crystal  space group  system  theory  remark  mean electron mass [m_e]
Mg₂Pb₂SnS₅  R3m, no. 160  -  PBEsol  doubtful: the gap is so narrow that the bands may be inverted  0.29
PbSnTe₂  Amm2, no. 38  2D sheet, 3 layers  rSCAN  -  0.12
CaZnSe₂  Cmmm, no. 65  -  WC  -  0.21
Sn2Ge8Se5STe4  Amm2  -  r²SCAN  -  0.19
MgSnSb2  I-42d  -  r²SCAN  -  0.07
BaRa₃F₈  Pm3̄m, no. 221  -  r²SCAN  -  0.46
Ga₃Al₂P₂Sb₃  Cm, no. 8  -  PBEsol+D3(BJ)  -  0.24
YScTa₂O₈  P2, no. 3  -  PBEsol  doubtful  1.75
Sr₂Cu₂SSeF₂  P4mm, no. 99  -  AM05  -  0.27
Sn₄PtS₅Se₅  Cm, no. 8  -  rev-vdW-DF2  -  0.35
AuAlSe₂  I4̄2d, no. 122  -  SCAN  -  0.08
MgCdHg₂Se₄  P1̄, no. 2  -  r²SCAN  -  0.29